Relaxed structures from a DFT study of an O vacancy near the interface of HfO2/SiO2 on Si0.75Ge0.25(001) strained to Si

They can include metastable forms and reference structures, such as a clean host or a free molecule. Learned potentials proposed many of the starting structures, and made any amorphous part.

A reaction's end (Ge22H5Hf33O129Si100, net moment 1 μB), relaxed in r2SCAN under constraints:
289
Lattice="10.8885 0 0 0 10.8885 0 1.0626 -0.3853 38.1647" pbc="T T T"
O 2.838 2.778 0.08
O 8.306 8.148 0.125
Si 4.046 3.873 0.219
Si 9.473 9.281 0.196
Si 1.591 1.76 0.328
Si 1.996 7.069 0.292
Si 4.065 9.401 0.274
Si 7.202 6.991 0.398
Si 7.501 1.813 0.485
Si 9.141 3.584 0.481
Ge 2.824 0.069 1.538
Si 0.24 8.15 1.494
Si 8.514 0.063 1.631
Si 5.675 2.786 1.603
Si 3.07 5.519 1.634
Ge 5.584 8.193 1.623
Ge 8.301 5.402 1.729
Ge 0.063 2.768 1.762
Si 4.291 1.389 2.932
Ge 1.555 4.226 2.99
Si 9.805 6.804 2.956
Si 1.515 9.535 2.964
Ge 7.016 9.628 2.961
Si 6.912 4.104 3.127
Si 4.332 6.82 3.105
Si 9.762 1.306 3.171
Ge 2.928 2.751 4.35
Ge 8.398 8.175 4.34
Si 5.61 0.056 4.366
Si 8.34 2.727 4.42
Si 0.201 5.523 4.428
Si 2.906 8.214 4.362
Si 0.254 -0.032 4.464
Si 5.647 5.485 4.506
Si 6.968 1.384 5.748
Si 1.583 1.383 5.794
Si 4.254 4.119 5.778
Si 9.734 4.109 5.766
Si 7.036 6.845 5.812
Si 1.562 6.871 5.752
Si 9.734 9.534 5.768
Si 4.28 9.563 5.758
Ge 8.349 0.021 7.129
Ge 5.603 2.731 7.143
Si 2.961 0.059 7.154
Si 0.205 2.747 7.151
Ge 2.903 5.498 7.154
Si 8.409 5.487 7.152
Si 5.649 8.208 7.154
Ge 11.062 8.166 7.167
Si 9.73 1.387 8.518
Si 1.541 4.121 8.538
Ge 7.002 4.137 8.522
Si 4.311 6.837 8.539
Ge 1.563 9.591 8.534
Si 6.997 9.551 8.547
Si 4.279 1.383 8.584
Si 9.714 6.811 8.588
Si 5.675 0.034 9.926
Si 11.03 0.025 9.91
Ge 8.351 2.717 9.941
Si 2.933 2.807 9.902
Si 5.644 5.486 9.927
Si 11.089 5.46 9.935
Ge 2.95 8.195 9.947
Si 8.35 8.202 9.925
Si 1.525 1.426 11.151
Si 4.329 4.123 11.33
Si 9.705 4.123 11.274
Si 1.547 6.824 11.311
Si 6.976 6.859 11.28
Si 4.357 9.571 11.293
Si 9.685 9.556 11.334
Si 6.999 1.342 11.376
Ge 2.938 0.127 12.511
Ge 11.007 2.672 12.599
Si 2.994 5.551 12.65
Si 5.657 2.716 12.748
Ge 8.355 5.512 12.667
Si 11.071 8.194 12.676
Si 8.335 -0.005 12.789
Ge 5.665 8.195 12.763
Ge 1.604 4.097 13.832
Si 1.599 9.629 13.865
Si 4.273 1.341 14.086
Si 9.693 1.345 14.1
Si 6.982 4.143 14.08
Si 9.736 6.864 14.101
Si 4.186 6.914 14.184
Ge 7.026 9.551 14.335
Si 2.613 2.516 15.221
Si 11.054 5.293 15.213
Si 0.483 0.207 15.316
Si 3.217 8.791 15.343
Si 5.803 5.745 15.431
Si 5.039 10.421 15.398
Si 8.203 7.85 15.627
O 1.537 1.388 15.719
Si 8.492 3.69 15.812
O 10.089 4.059 15.754
O 6.923 6.864 15.837
H 0.917 5.939 16.317
O 3.008 3.317 16.573
H 8.004 4.812 16.675
O 11.157 10.246 16.709
H 5.274 -0.043 16.809
O 8.3 2.38 16.783
O 2.443 8.649 16.813
O 5.218 5.22 16.858
O 8.838 8.025 17.137
Si 1.232 9.338 17.672
Si 2.529 3.358 18.118
O 0.989 3.923 18.224
O 9.97 5.845 18.166
Si 8.051 2.879 18.333
O 6.49 3.437 18.343
Si 5.319 4.564 18.327
O 11.185 8.195 18.334
Si 9.752 7.441 18.356
O 2.614 1.865 18.715
Si 10.338 4.344 18.738
O 3.794 4.169 18.786
O 1.908 10.222 18.847
O 7.866 1.554 19.234
O 5.879 5.591 19.459
Si 2.012 0.728 19.673
O 9.012 7.718 19.803
O 11.382 1.222 20.04
O 6.689 10.14 20.139
O 10.562 4.527 20.329
Si 7.6 0.572 20.48
O 9.123 0.125 20.858
O 2.886 0.563 21.018
Si 6.359 5.166 20.957
O 7.802 4.484 21.207
Si 10.416 0.969 21.287
Si 9.199 7.953 21.4
Hf 6.019 8.799 21.422
O 5.267 4.124 21.593
O 6.385 6.632 21.675
O 7.034 1.286 21.805
O 3.256 5.734 21.819
O 10.367 8.9 21.808
Hf 9.671 4.403 22.012
O 4.183 8.205 22.038
O 10.044 2.353 22.127
O 9.306 6.528 22.23
O 7.849 8.539 22.202
O 2.816 3.125 22.318
Si 3.872 4.333 22.348
O 1.58 7.683 22.297
O 11.178 0.257 22.525
Si 3.04 7.165 22.523
O 5.454 10.228 22.723
Hf 3.095 1.014 22.936
O 11.274 4.79 23.298
Hf 0.724 9.197 23.3
O 2.626 9.921 23.447
Hf 7.564 6.607 23.495
Hf 6.565 0.845 23.683
O 4.861 1.911 23.727
O 1.595 1.81 23.948
O 3.83 4.563 24.009
O 6.457 4.974 23.979
O 8.842 4.834 24.12
Hf 10.441 1.515 24.16
O 8.407 1.949 24.189
O 3.359 7.176 24.199
O 5.886 7.581 24.23
Hf 1.834 3.822 24.342
Hf 4.461 9.164 24.28
O 11.468 7.796 24.824
Hf 10.418 6.006 24.891
O 8.73 7.426 24.942
O 10.634 10.564 24.902
Hf 5.031 5.888 25.149
O 6.208 10.136 25.053
O 3.695 0.318 25.236
Hf 7.489 3.579 25.186
O 10.98 3.065 25.433
O 1.371 5.46 25.627
O 6.553 1.659 25.693
Hf 4.515 2.171 25.872
O 2.702 3.005 26.078
O 5.574 3.987 26.101
Hf 2.157 7.294 26.174
O 3.711 8.749 26.18
O 6.699 6.24 26.485
O 3.752 5.998 26.673
O 8.591 9.744 26.679
O 9.78 5.969 26.768
Hf 6.81 -0.268 26.914
Hf 8.292 7.56 26.937
O 1.444 0.751 27.015
O 1.277 9.095 27.029
Hf 10.511 10.387 26.956
O 7.987 3.732 27.074
Hf 3.012 10.449 27.061
O 9.911 1.423 27.186
Hf 0.935 2.692 27.326
O 4.678 0.879 27.516
O 6.482 8.796 27.713
Hf 6.502 4.894 28.059
O 1.937 6.879 28.232
O 9.971 7.926 28.17
O 7.254 1.112 28.345
O 10.38 3.888 28.364
Hf 8.869 2.467 28.536
O 2.228 3.772 28.491
O 4.892 3.658 28.63
Hf 3.375 5.448 28.659
O 8.018 6.152 28.71
Hf 9.949 5.831 28.907
O 5.218 6.372 29.009
O 2.764 9.692 29.029
O 10.61 10.31 29.038
Hf 0.829 8.488 29.138
Hf 5.585 1.86 29.359
O 0.914 1.844 29.51
Hf 5.757 8.311 29.547
O 7.292 3.444 29.562
O 5.4 10.465 29.818
O 3.719 1.486 30.058
O 11.057 6.917 30.272
O 9.267 1.855 30.433
Hf 2.347 2.947 30.365
O 2.896 5.095 30.546
O 7.376 8.191 30.522
Hf 10.89 0.467 30.747
Hf 3.596 10.341 30.679
O 9.528 4.645 30.892
O 4.396 8.45 31.049
O 0.913 9.34 31.047
O 5.841 2.483 31.396
Hf 7.918 3.221 31.551
O 1.937 0.837 31.762
O 1.043 3.667 31.815
Si 10.564 4.484 32.112
Si 7.701 8.385 32.093
O 3.491 3.359 32.232
O 7.061 4.909 32.223
Hf 11.153 7.848 32.298
O 9.871 0.072 32.438
O 2.381 7.192 32.419
O 9.161 7.823 32.361
O 7.451 9.932 32.47
Hf 2.502 5.164 32.619
Si 4.823 2.58 32.67
O 7.795 1.686 32.788
O 11.222 5.793 32.78
O 6.488 7.57 32.905
O 3.202 9.818 32.859
O 4.253 1.097 33.046
Si 8.396 0.226 33.08
Si 2.74 0.456 33.149
O 4.712 5.923 33.096
Hf 4.044 7.931 33.116
O 9.739 3.568 33.21
Si 6.362 5.917 33.239
O 5.433 3.304 34.001
O 11.188 8.707 34.086
O 1.915 0.764 34.466
O 2.424 5.173 34.582
O 8.249 0.045 34.704
O 7.175 5.82 34.652
Si 9.963 3.418 34.871
O 3.404 7.587 34.974
O 11.492 2.87 35.205
O 8.772 2.491 35.412
O 9.626 4.899 35.413
O 9.248 7.455 35.391
O 3.474 2.532 35.478
Si 5.102 2.785 35.527
Si 10.746 8.125 35.517
Si 1.942 1.951 35.581
Si 8.477 6.046 35.608
Si 2.425 6.428 35.599
Si 7.79 1.223 35.71
O 6.178 1.55 35.666
O 11.807 6.96 35.882
O 5.437 3.784 36.775
O 10.806 9.204 36.762
O 1.846 1.267 37.047
O 2.836 5.857 37.069
O 7.864 5.975 37.111
O 8.113 0.761 37.215
H 5.78 9.589 37.232
H 10.706 3.635 37.33
O 4.012 7.919 37.964

A reaction's end (Ge22H5Hf33O129Si100, net moment 1 μB), relaxed in r2SCAN:
289
Lattice="10.8885 0 0 0 10.8885 0 1.0626 -0.3853 38.1647" pbc="T T T"
O 2.843 2.765 0.082
O 8.311 8.136 0.13
Si 4.049 3.863 0.226
Si 9.476 9.271 0.203
Si 1.594 1.749 0.329
Si 1.999 7.058 0.295
Si 4.071 9.389 0.282
Si 7.205 6.981 0.404
Si 7.502 1.803 0.488
Si 9.143 3.572 0.487
Ge 2.827 0.057 1.543
Si 0.244 8.138 1.501
Si 8.514 0.052 1.637
Si 5.677 2.774 1.61
Si 3.07 5.506 1.64
Ge 5.588 8.18 1.632
Ge 8.303 5.389 1.735
Ge 0.067 2.754 1.767
Si 4.294 1.374 2.939
Ge 1.558 4.211 2.998
Si 9.809 6.79 2.963
Si 1.52 9.521 2.971
Ge 7.02 9.613 2.971
Si 6.916 4.09 3.136
Si 4.335 6.805 3.112
Si 9.766 1.292 3.177
Ge 8.402 8.159 4.348
Si 5.613 0.04 4.374
Ge 2.932 2.735 4.357
Si 8.345 2.712 4.43
Si 0.202 5.507 4.435
Si 2.911 8.198 4.372
Si 5.65 5.471 4.516
Si 0.258 10.841 4.471
Si 1.588 1.366 5.803
Si 6.975 1.365 5.756
Si 4.258 4.102 5.786
Si 9.736 4.095 5.78
Si 7.042 6.829 5.824
Si 1.566 6.852 5.758
Si 4.286 9.547 5.77
Si 9.741 9.517 5.776
Ge 8.355 0 7.139
Ge 5.61 2.714 7.147
Si 2.966 0.041 7.166
Si 0.21 2.731 7.16
Ge 2.906 5.478 7.164
Si 8.411 5.471 7.172
Ge 11.068 8.145 7.173
Si 5.657 8.192 7.167
Si 9.735 1.369 8.526
Ge 6.999 4.117 8.539
Si 4.317 6.816 8.547
Ge 1.568 9.566 8.543
Si 4.291 1.366 8.591
Si 1.545 4.1 8.552
Si 9.723 6.796 8.604
Si 7.008 9.531 8.565
Si 5.688 0.021 9.937
Si 11.036 0.003 9.912
Si 2.949 2.788 9.909
Si 5.635 5.465 9.945
Ge 8.354 2.695 9.95
Si 11.094 5.44 9.951
Ge 2.959 8.171 9.954
Si 8.36 8.18 9.95
Si 1.549 1.393 11.142
Si 9.698 4.106 11.287
Si 1.56 6.8 11.326
Si 6.985 6.821 11.297
Si 4.37 9.553 11.291
Si 6.999 1.337 11.4
Si 4.319 4.108 11.361
Si 9.694 9.547 11.355
Ge 2.955 0.097 12.513
Ge 11.046 2.653 12.556
Si 2.982 5.527 12.698
Ge 8.335 5.463 12.703
Si 11.093 8.178 12.676
Si 8.331 -0.027 12.807
Si 5.666 2.722 12.774
Ge 5.675 8.178 12.755
Ge 1.568 4.07 13.877
Si 1.646 9.578 13.877
Si 4.282 1.321 14.082
Si 9.761 1.31 14.087
Si 9.74 6.854 14.077
Si 7.001 4.08 14.182
Si 4.237 6.89 14.196
Ge 7.024 9.514 14.353
Si 2.622 2.485 15.225
Si 10.956 5.247 15.227
Si 0.536 0.147 15.303
Si 8.755 2.986 15.359
Si 3.256 8.751 15.36
Si 5.045 10.407 15.408
Si 5.837 5.724 15.457
Si 8.235 7.819 15.627
O 1.556 1.351 15.737
O 9.862 4.133 15.799
O 7.049 6.732 15.896
H 0.822 5.864 16.341
O 3.028 3.293 16.569
O 11.174 10.208 16.705
H 5.282 -0.05 16.817
O 8.326 2.29 16.772
O 2.473 8.631 16.832
O 5.116 5.338 16.868
O 8.876 8.063 17.124
Si 1.252 9.315 17.679
Si 2.534 3.352 18.108
O 6.58 3.602 18.128
O 9.93 5.846 18.147
O 0.986 3.923 18.191
Si 8.08 2.924 18.256
Si 5.314 4.614 18.293
Si 9.759 7.448 18.349
O 11.211 8.167 18.345
O 2.604 1.863 18.717
Si 10.323 4.343 18.695
O 3.815 4.144 18.777
O 1.904 10.218 18.857
O 7.769 1.686 19.252
O 5.861 5.596 19.466
Si 2.001 0.728 19.676
O 9.005 7.733 19.786
O 11.379 1.24 20.038
H 5.073 1.769 19.995
O 6.659 10.199 20.13
O 10.537 4.514 20.29
Si 7.566 0.639 20.46
O 9.102 0.18 20.771
O 2.865 0.567 21.029
Si 6.35 5.195 20.962
O 7.794 4.519 21.206
Si 10.387 0.997 21.267
Si 9.191 7.98 21.382
Hf 6.009 8.847 21.416
O 5.268 4.149 21.606
O 6.375 6.668 21.666
O 7.052 1.308 21.831
O 3.254 5.759 21.813
O 10.364 8.926 21.776
Hf 9.669 4.43 21.99
O 4.178 8.234 22.033
O 10.022 2.38 22.114
O 9.302 6.557 22.218
O 7.843 8.574 22.181
O 2.821 3.145 22.317
Si 3.869 4.359 22.35
O 1.575 7.707 22.285
O 11.113 0.271 22.519
Si 3.035 7.191 22.514
O 5.43 10.269 22.722
Hf 3.109 1.034 22.94
O 11.27 4.808 23.282
Hf 0.709 9.219 23.286
O 2.607 9.945 23.446
Hf 7.557 6.633 23.482
Hf 6.562 0.866 23.699
O 4.866 1.946 23.739
O 1.585 1.819 23.924
O 3.82 4.594 24.007
O 6.453 5.002 23.974
Hf 10.429 1.531 24.148
O 8.837 4.854 24.107
O 8.402 1.972 24.197
O 3.352 7.203 24.191
O 5.88 7.606 24.225
Hf 1.826 3.836 24.33
Hf 4.451 9.187 24.277
O 11.459 7.815 24.81
Hf 10.411 6.025 24.879
O 8.722 7.445 24.933
O 10.629 10.584 24.9
Hf 5.027 5.914 25.145
O 6.207 10.15 25.051
O 3.698 0.336 25.227
Hf 7.486 3.604 25.181
O 10.98 3.081 25.423
O 1.365 5.479 25.613
O 6.552 1.676 25.704
Hf 4.515 2.193 25.879
O 2.697 3.018 26.064
O 5.571 4.009 26.092
Hf 2.147 7.311 26.164
O 3.705 8.765 26.175
O 6.694 6.258 26.483
O 3.744 6.018 26.666
O 8.588 9.76 26.678
O 9.776 5.986 26.758
Hf 6.804 -0.254 26.916
Hf 8.288 7.576 26.932
O 1.443 0.767 27.01
O 1.271 9.11 27.024
Hf 10.508 10.405 26.951
O 7.983 3.748 27.07
Hf 3.009 10.464 27.058
O 9.911 1.441 27.185
Hf 0.93 2.707 27.317
O 4.676 0.886 27.515
O 6.479 8.807 27.711
Hf 6.498 4.908 28.056
O 1.927 6.89 28.224
O 9.965 7.939 28.167
O 7.254 1.124 28.347
O 10.378 3.904 28.358
Hf 8.867 2.483 28.535
O 2.228 3.783 28.482
O 4.891 3.662 28.618
Hf 3.366 5.463 28.651
O 8.015 6.165 28.705
Hf 9.946 5.847 28.902
O 5.212 6.381 29.004
O 2.761 9.705 29.023
O 10.609 10.323 29.035
Hf 0.824 8.502 29.134
Hf 5.585 1.871 29.36
O 0.913 1.858 29.507
Hf 5.755 8.32 29.545
O 7.289 3.458 29.561
O 5.398 10.474 29.815
O 3.717 1.496 30.056
O 11.053 6.93 30.269
O 9.266 1.868 30.43
Hf 2.346 2.959 30.359
O 2.893 5.106 30.538
O 7.372 8.195 30.523
Hf 10.889 0.48 30.744
Hf 3.594 10.35 30.675
O 9.527 4.655 30.891
O 4.393 8.459 31.046
O 0.912 9.351 31.044
O 5.841 2.493 31.395
Hf 7.918 3.233 31.55
O 1.936 0.847 31.759
O 1.044 3.678 31.81
Si 10.564 4.493 32.11
Si 7.699 8.395 32.092
O 3.492 3.371 32.227
O 7.062 4.919 32.225
Hf 11.152 7.859 32.297
O 9.87 0.081 32.434
O 2.38 7.203 32.417
O 9.16 7.834 32.36
O 7.449 9.943 32.465
Hf 2.501 5.174 32.615
Si 4.822 2.591 32.67
O 7.796 1.696 32.786
O 11.221 5.804 32.776
O 6.488 7.58 32.908
O 3.202 9.827 32.856
O 4.251 1.108 33.043
Si 8.396 0.235 33.076
Si 2.738 0.465 33.146
O 4.712 5.933 33.094
Hf 4.042 7.941 33.116
O 9.743 3.576 33.209
Si 6.362 5.927 33.241
O 5.43 3.311 34.003
O 11.187 8.711 34.089
O 1.914 0.77 34.464
O 2.426 5.177 34.577
O 8.25 0.05 34.7
O 7.173 5.827 34.654
Si 9.965 3.422 34.871
O 3.404 7.591 34.974
O 11.494 2.874 35.208
O 8.775 2.493 35.411
O 9.626 4.902 35.413
O 9.247 7.457 35.395
O 3.475 2.534 35.481
Si 5.103 2.787 35.529
Si 10.747 8.125 35.52
Si 1.943 1.953 35.583
Si 8.477 6.048 35.611
Si 2.427 6.429 35.598
Si 7.792 1.225 35.709
O 6.18 1.552 35.663
O 11.808 6.96 35.88
O 5.439 3.78 36.782
O 10.808 9.199 36.77
O 1.849 1.264 37.047
O 2.837 5.854 37.067
O 7.864 5.972 37.114
O 8.115 0.76 37.214
H 5.787 9.577 37.241
H 10.705 3.624 37.335
O 4.019 7.906 37.97

A reaction's end (Ge22H5Hf33O129Si100, net moment 1 μB), relaxed in r2SCAN:
289
Lattice="10.8885 0 0 0 10.8885 0 1.0626 -0.3853 38.1647" pbc="T T T"
O 2.841 2.767 0.081
O 8.309 8.137 0.129
Si 4.047 3.864 0.226
Si 9.474 9.273 0.203
Si 1.592 1.751 0.329
Si 1.997 7.06 0.295
Si 4.068 9.392 0.282
Si 7.203 6.983 0.403
Si 7.501 1.805 0.488
Si 9.142 3.574 0.487
Ge 2.824 0.058 1.543
Si 0.242 8.14 1.501
Si 8.512 0.053 1.637
Si 5.675 2.776 1.61
Si 3.068 5.508 1.64
Ge 5.586 8.182 1.631
Ge 8.301 5.391 1.735
Ge 0.065 2.756 1.766
Si 4.292 1.377 2.939
Ge 1.555 4.213 2.998
Si 9.806 6.792 2.963
Si 1.517 9.523 2.972
Ge 7.017 9.615 2.97
Si 6.914 4.092 3.136
Si 4.333 6.807 3.112
Si 9.763 1.294 3.176
Ge 8.399 8.161 4.348
Si 5.61 0.042 4.374
Ge 2.929 2.737 4.357
Si 8.343 2.714 4.43
Si 0.2 5.509 4.435
Si 2.909 8.2 4.371
Si 0.255 -0.045 4.471
Si 5.647 5.473 4.515
Si 1.585 1.368 5.803
Si 6.972 1.367 5.756
Si 4.255 4.105 5.786
Si 9.733 4.097 5.78
Si 7.039 6.831 5.824
Si 1.564 6.854 5.758
Si 4.283 9.549 5.769
Si 9.737 9.519 5.776
Ge 8.352 0.002 7.14
Ge 5.606 2.716 7.147
Si 2.963 0.043 7.166
Si 0.207 2.733 7.16
Ge 2.903 5.48 7.164
Si 8.407 5.473 7.171
Ge 11.065 8.147 7.173
Si 5.654 8.194 7.166
Si 9.732 1.372 8.526
Ge 6.995 4.12 8.538
Si 4.313 6.819 8.547
Ge 1.565 9.569 8.542
Si 4.288 1.369 8.59
Si 1.542 4.102 8.552
Si 9.72 6.798 8.603
Si 7.005 9.533 8.566
Si 5.684 0.024 9.937
Si 11.033 0.005 9.912
Ge 8.35 2.698 9.949
Si 2.945 2.79 9.909
Si 5.631 5.467 9.945
Si 8.357 8.181 9.949
Si 11.091 5.442 9.951
Ge 2.955 8.175 9.954
Si 1.546 1.395 11.143
Si 9.694 4.107 11.287
Si 1.557 6.803 11.325
Si 6.981 6.822 11.296
Si 4.364 9.558 11.292
Si 6.994 1.34 11.399
Si 4.314 4.11 11.361
Si 9.691 9.549 11.354
Ge 2.951 0.101 12.518
Ge 11.042 2.654 12.555
Si 2.977 5.53 12.697
Ge 8.331 5.464 12.703
Si 11.089 8.179 12.676
Si 8.328 -0.024 12.804
Si 5.66 2.724 12.775
Ge 5.67 8.181 12.752
Ge 1.562 4.073 13.876
Si 1.641 9.579 13.881
Si 4.276 1.329 14.089
Si 9.76 1.308 14.085
Si 9.735 6.855 14.075
Si 6.995 4.082 14.181
Si 4.233 6.894 14.193
Ge 7.019 9.517 14.348
Si 2.615 2.496 15.233
Si 10.948 5.247 15.226
Si 0.534 0.148 15.309
Si 8.75 2.982 15.354
Si 3.254 8.753 15.361
Si 5.042 10.409 15.406
Si 5.833 5.731 15.453
Si 8.231 7.826 15.622
O 1.552 1.356 15.734
O 9.852 4.133 15.797
O 7.046 6.738 15.892
H 0.814 5.867 16.338
O 3.005 3.31 16.575
O 11.181 10.215 16.717
H 5.286 -0.055 16.815
O 8.322 2.276 16.764
O 2.476 8.633 16.836
O 5.11 5.354 16.865
O 8.871 8.075 17.119
Si 1.254 9.312 17.686
Si 2.513 3.35 18.122
O 6.574 3.603 18.102
O 0.946 3.905 18.148
O 9.906 5.846 18.13
Si 8.066 2.917 18.243
Si 5.311 4.614 18.281
Si 9.751 7.449 18.339
O 11.208 8.158 18.338
O 2.601 1.837 18.679
Si 10.293 4.338 18.67
O 3.821 4.132 18.765
O 1.904 10.2 18.878
O 7.738 1.691 19.248
O 5.862 5.584 19.463
Si 2.01 0.724 19.674
O 9.003 7.733 19.78
O 11.388 1.238 20.038
O 6.653 10.203 20.131
O 10.506 4.512 20.267
H 1.955 3.779 20.37
Si 7.564 0.641 20.458
O 9.103 0.191 20.76
O 2.882 0.592 21.027
Si 6.347 5.192 20.961
O 7.79 4.519 21.216
Si 10.391 0.999 21.263
Si 9.192 7.98 21.375
Hf 6.007 8.849 21.416
O 5.268 4.144 21.609
O 6.37 6.667 21.663
O 7.042 1.309 21.825
O 3.263 5.759 21.827
O 10.365 8.927 21.77
Hf 9.67 4.431 21.985
O 4.177 8.238 22.036
O 10.028 2.382 22.11
O 9.305 6.558 22.213
O 7.843 8.573 22.175
O 1.574 7.704 22.288
O 2.832 3.148 22.356
Si 3.882 4.365 22.37
O 11.109 0.269 22.517
Si 3.037 7.194 22.521
O 5.429 10.27 22.724
Hf 3.113 1.028 22.949
O 11.274 4.804 23.278
Hf 0.706 9.218 23.285
O 2.605 9.944 23.446
Hf 7.559 6.631 23.476
Hf 6.566 0.868 23.697
O 4.871 1.948 23.743
O 1.584 1.813 23.926
O 3.828 4.6 24.025
O 6.455 5.005 23.979
Hf 10.431 1.53 24.146
O 8.84 4.853 24.101
O 8.403 1.973 24.192
O 3.353 7.209 24.197
O 5.884 7.608 24.223
Hf 1.828 3.833 24.336
Hf 4.454 9.188 24.279
O 11.458 7.815 24.81
Hf 10.413 6.023 24.877
O 8.721 7.442 24.931
O 10.628 10.583 24.899
O 6.21 10.152 25.052
O 3.7 0.336 25.225
Hf 7.49 3.605 25.182
Hf 5.035 5.921 25.154
O 10.982 3.08 25.424
O 1.366 5.48 25.612
O 6.558 1.678 25.704
Hf 4.521 2.196 25.881
O 2.699 3.015 26.067
O 5.576 4.01 26.099
Hf 2.148 7.312 26.165
O 3.709 8.767 26.179
O 6.695 6.261 26.489
O 3.744 6.02 26.669
O 8.59 9.759 26.677
O 9.777 5.986 26.755
Hf 6.807 -0.253 26.917
Hf 8.291 7.576 26.931
O 1.443 0.766 27.009
O 1.274 9.11 27.023
Hf 10.51 10.405 26.951
O 7.988 3.75 27.071
Hf 3.011 10.465 27.059
O 9.912 1.44 27.185
Hf 0.931 2.706 27.32
O 4.679 0.886 27.514
O 6.481 8.809 27.712
Hf 6.501 4.907 28.059
O 1.927 6.891 28.225
O 9.968 7.939 28.166
O 7.256 1.125 28.348
O 10.38 3.904 28.358
Hf 8.868 2.483 28.535
O 2.229 3.784 28.482
O 4.893 3.662 28.621
Hf 3.368 5.463 28.653
O 8.019 6.165 28.706
Hf 9.949 5.847 28.902
O 5.214 6.381 29.006
O 2.762 9.706 29.023
O 10.61 10.323 29.034
Hf 0.826 8.502 29.134
Hf 5.586 1.87 29.362
O 0.914 1.858 29.505
Hf 5.756 8.321 29.546
O 7.291 3.458 29.562
O 5.399 10.475 29.817
O 3.718 1.496 30.055
O 11.054 6.931 30.269
O 9.268 1.869 30.43
Hf 2.347 2.96 30.36
O 2.892 5.107 30.539
O 7.373 8.197 30.522
Hf 10.891 0.48 30.744
Hf 3.594 10.35 30.676
O 9.529 4.655 30.89
O 4.393 8.46 31.046
O 0.914 9.352 31.044
O 5.842 2.493 31.396
Hf 7.92 3.233 31.552
O 1.937 0.847 31.759
O 1.045 3.677 31.811
Si 10.565 4.494 32.11
Si 7.7 8.395 32.092
O 3.493 3.372 32.226
O 7.062 4.919 32.224
Hf 11.153 7.86 32.298
O 9.871 0.081 32.433
O 2.381 7.203 32.417
O 9.16 7.834 32.359
O 7.45 9.942 32.465
Hf 2.502 5.175 32.616
Si 4.823 2.591 32.67
O 7.797 1.695 32.785
O 11.222 5.804 32.776
O 6.488 7.58 32.907
O 3.202 9.828 32.856
O 4.251 1.108 33.042
Si 8.397 0.235 33.077
Si 2.739 0.466 33.147
O 4.712 5.933 33.094
Hf 4.042 7.941 33.117
O 9.742 3.577 33.209
Si 6.362 5.927 33.24
O 5.431 3.312 34.003
O 11.186 8.712 34.089
O 1.913 0.771 34.464
O 2.426 5.178 34.578
O 8.251 0.051 34.7
O 7.173 5.828 34.654
Si 9.965 3.423 34.871
O 3.404 7.592 34.973
O 11.493 2.875 35.206
O 8.774 2.494 35.41
O 9.625 4.903 35.413
O 9.247 7.459 35.394
O 3.475 2.535 35.479
Si 5.102 2.788 35.529
Si 10.746 8.127 35.52
Si 1.943 1.954 35.583
Si 8.476 6.049 35.611
Si 2.426 6.43 35.599
Si 7.792 1.226 35.709
O 6.18 1.553 35.662
O 11.808 6.962 35.879
O 5.438 3.781 36.782
O 10.806 9.201 36.769
O 1.848 1.265 37.046
O 2.836 5.856 37.068
O 7.863 5.973 37.113
O 8.114 0.762 37.214
H 5.784 9.58 37.24
H 10.705 3.626 37.335
O 4.016 7.909 37.97
